Computed values

1. gaseous Rh(EtCp): ωB97X-D3(BJ) μ 1.50 D
2. gas-phase ion-pair formation e⁻ + InCl(NEt2) → In(NEt2)⁺ + Cl⁻ + e⁻: r2SCAN-D4//ωB97X-D3(BJ) (remark: not checked against measurements) reaction threshold energy from thermochemistry at 0 K 5.73 eV
3. (110) surface of molybdenum with a 2×1 superstructure of oxygen in threefold hollows at half-monolayer coverage, O atom (in CHO2; bonded to C, and to Mo of the surface; accepting an H bond from O) of reacted HCOOH (split into CHO2 (on Mo) and H (on O)), coverage 0.89 per nm²: PBEsol ΔSCF on r2SCAN+rVV10 geometries (remark: not checked against measurements; other products may be lower) ΔBE(O 1s) vs. O bonded to C in HCOOH(g) (adsorbate-free surface work function Φ added) -1.63 eV
4. one gold atom on an unsupported, defect-free monolayer of 1H-MoTe$_2$, at the transition state for passing through: r2SCAN+rVV10 absolute out-of-plane displacement from the sheet mid-plane 2.22 Å, Bader charge of Au -0.39 e, atomic moment of gold by Hirshfeld analysis 0.10 μ_B, total magnetic moment 1 μ_B, nearest-neighbor Au–Te distance 2.52 Å, nearest-neighbor Au–Mo distance 2.77 Å
5. c-elemental silicon, complex formed by the O interstitial and Al on a lattice site, charge 0, spin 1/2, about Cs symmetry, nucleus: Al with 1 O at 1.69 Å and 3 Si at 2.39 to 2.55 Å, part of the defect, 2.55 Å from the atom with the most spin: HSE06 (remark: this charge is never the stable one; probably depends on the cell's size; sensitive to the k-mesh) ²⁷Al quadrupolar coupling constant 15.4 MHz, electric field gradient asymmetry parameter 0.11, net spin within the atom's Voronoi cell 0.127 electrons, s-orbital spin population in the atom's PAW sphere -0.001 electrons, N$_p$↑ − N$_p$↓ in the atom's PAW sphere 0.041 electrons, d-orbital spin population in the atom's PAW sphere 0.007 electrons
6. gas-phase dissociation Hthd⁺ → (CH3)3CC(O)CHC(OH)C(CH2)(CH3)2⁺ (rearranged) + H, parent molecule: 2,2,6,6-tetramethyl-3,5-heptanedione (enol): ωB97M-V//ωB97X-D3(BJ) (remark: not checked against measurements) ΔE of dissociation at 0 K 1.16 eV
7. α-cristobalite SiO$_2$(101) with single silanols (one OH per surface Si) at 4.9 per nm², reaction O-WF5* + NH3 → O-WF4(NH2)* + HF (co-reactant's ligand exchange; following O-H* + WF6 → O-WF5* + HF; the grafted W is bonded to one O of the surface), 1.63 nm² cell: HSE06-D3(BJ)//r2SCAN+rVV10 (remark: not checked against measurements; other bonds change too) net reaction energy including product desorption, from separated reactants to separated products 0.39 eV
8. InGaZnO4 [P2/m], Tc on Ga's site, Ga and Zn ordered in rows, charge +2, spin 1, about Cs symmetry, nucleus: Tc with 5 O at 1.78 to 2.10 Å, part of the defect and with the most spin: r2SCAN on HSE06 geometries (remark: not checked against measurements) quadrupole coupling eQVzz/h of ⁹⁹Tc 54.8 MHz
9. cerium-doped HfO$_2$, monoclinic P21/c polymorph, 6.25% cation-site doping, clamped to the polar phase's (001) plane at +1% biaxial strain, in its own lowest orientation, one quasi-random Hf30Ce2O64 cell: LDA (remark: not checked against measurements) shortest cell edge in the pseudocubic setting 5.056 Å, middle pseudocubic lattice parameter 5.189 Å, largest of the three pseudocubic cell lengths 5.252 Å
10. bare TiN(100), reaction Mo(cht)(CO)3 → Mo(cht)(CO)2* + CO* (Mo(cht)(CO)3 = tricarbonyl(cycloheptatriene)molybdenum) at a full inhibitor layer of butylphosphonic acid (bound by BuPO3H2 → PC4H10O3* + ½ H2; 5.6 per nm²), 1.78 nm² cell: r2SCAN+rVV10 (remark: not checked against measurements; a surface atom is drawn up, over an unknown barrier; from a constrained structure, not a true saddle; its electronic state is in doubt) E$_{TS}$ relative to the separated reactants 8.44 eV, activation energy from the adsorbed state 8.87 eV, inhibitor-induced shift in transition-state energy (inhibited minus uninhibited surface, each at its best site) 9.50 eV
11. the gas-phase ion-pair formation e⁻ + MoCl(NH2) → MoCl⁺ + NH2⁻ + e⁻: r2SCAN-D4//ωB97X-D3(BJ) (remark: not checked against measurements) reaction threshold energy from thermochemistry at 0 K 11.07 eV
12. gas-phase ion-pair formation e⁻ + Co(CO)(NO)(OH2) → Co(NO)(OH2)⁻ (as loosely held pieces) + CO⁺ + e⁻: ωB97M-V//ωB97X-D3(BJ) (remark: not checked against measurements; unsure, as CCSD(T) disagrees; spin-contaminated) reaction threshold energy from thermochemistry at 0 K 14.85 eV
13. reaction Rh(EtCp)(cod)(g) + 9/2 CH3CH(CH3)OH(g) → Rh(s) + 9/2 CH3C(CH3)O(g) + 15/2 C2H4(g), cod: 1,5-cyclooctadiene: RPBE//rev-vdW-DF2 (remark: this method missed its lab check, putting depositions too far uphill) ΔE$_{el}$ for the reaction 3.49 eV, Δ$_r$G at 200 °C, p$_i$ = 1 bar for every gas -3.08 eV, Δ$_r$G at 300 °C, p$_i$ = 1 bar for every gas -4.29 eV, Δ$_r$G at 400 °C, p$_i$ = 1 bar for every gas -5.48 eV
14. beta-gallium sesquioxide [C2/m], Mg dopant on a Ga site, in its lowest form at each charge: DD-r2SCAN (remark: not checked against measurements) lowest of the three principal elastic dipole components, charge -1, Fermi level pinned to the VBM (positive = lattice dilation) 2.8 eV, intermediate principal double-force moment of the defect (elastic dipole, positive = expansive), charge -1, Fermi level at the top of the valence band 3.8 eV, P$_{max}$(q = -1, E$_F$ = E$_{VBM}$), largest eigenvalue of the elastic dipole tensor (positive = expansion) 4.5 eV
15. sulfur at the Σ5 [001](310) symmetrical tilt grain boundary in fcc iridium, interstitial, 1.07 solute atoms per nm²: r2SCAN nearest-neighbor S-Ir distance (shortest) 2.27 Å, net Bader charge of the S solute atom -0.29 e, additional expansion perpendicular to the boundary plane vs. the clean boundary 0.11 Å
16. sp²-bonded a-BN, one Cl2 molecule: r2SCAN on r2SCAN+rVV10 geometries (remark: not checked against measurements; the glass is a bond-switching model; for the intact gas, which may also react with the glass) incorporation energy at the lowest-energy site (relative to the isolated gas species, negative if bound, median of 5 supercells) -0.03 eV
17. splitting of chemisorbed Al(CH$_3$)I$_2$ into adsorbed Al(CH$_3$)I and an iodine adatom on Al-terminated Al$_3$Ta(110): harmonic transition-state theory on optB88-vdW//rev-vdW-DF2 (remark: the same calculation in rev-vdW-DF2 missed its lab check on barriers) log10 of the forward rate coefficient in s⁻¹ at 200 °C 9.5, log10 of the forward rate coefficient in s⁻¹ at 300 °C 10.0, log10 of the forward rate coefficient in s⁻¹ at 400 °C 10.4, log10 of the reverse reaction rate per site in s⁻¹ at unit coverages and 300 °C 11.7, log10 of the reactive sticking probability at 300 °C 0.0
18. zincblende indium monophosphide [F$\bar{4}$3m], Zr dopant on an In site, charge +1, no free-carrier scattering, 1e20 defects/cm³: PBEsol (partly with r2SCAN force constants) + T-matrix and Boltzmann transport (remark: the same calculation in r2SCAN missed its lab check on dopants that give free carriers; the defect's scattering is probably a little low) relative decrease in lattice thermal conductivity κ$_L$ at 300 K 55 %, increase in thermal resistivity at 300 K 24 m K/kW
19. the reaction MoBr4* → MoBr3* + Br* on Mo/Si-terminated tetragonal MoSi2(110): RPBE//rev-vdW-DF2 activation barrier relative to the adsorbed reactant 0.43 eV, transition-state energy relative to the gas-phase reactant -2.94 eV
20. the gas-phase dissociative ionization e⁻ + FeCpCl(CO)2 → FeCp(CO)2 + Cl⁺ + 2 e⁻: ωB97M-V//ωB97X-D3(BJ) (remark: not checked against measurements) reaction threshold energy from thermochemistry at 0 K 16.06 eV
21. two-atom system of uncharged H and Y in free space, lowest electronic state found, positive if the Y end is positive: scalar-relativistic r2SCAN dipole moment at R = 0.6 Å 0.63 D, dipole moment at R = 0.7 Å 0.89 D, dipole moment at R = 0.8 Å 1.08 D, dipole moment at R = 0.9 Å 1.16 D, dipole moment at R = 1 Å 1.13 D, dipole moment at R = 1.1 Å 1.03 D
22. NiPdP [P$\bar{6}$2m], r2SCAN structure: r2SCAN mean Fermi velocity v$_F$ 3.95 ×10⁵ m/s
23. bare α-Al2O3(0001): r2SCAN+rVV10 (remark: a thin slab's edges, which may be those of its other face) E$_{VBM}$ vs. vacuum level -6.63 eV, conduction band edge energy on the absolute vacuum scale -1.29 eV
24. Zr at the [1$\bar{2}$10](10$\bar{1}$1) STGB in hcp Ru (tilt axis [1$\bar{2}$10], boundary plane (10$\bar{1}$1)), substituting on the most compressed Ru site, one solute atom per 0.66 nm²: r2SCAN (remark: this method missed its lab check) segregation energy relative to a substitutional site in bulk Ru (negative = favorable segregation) 0.31 eV